| Compound | Space group | Case | Method | Volume [Å³/atom] |
|---|---|---|---|---|
| trigonal Mg₃Cd₂HgSe₆ | P3m1, trigonal | at a pressure of 4 GPa | r2SCAN | 25.9 |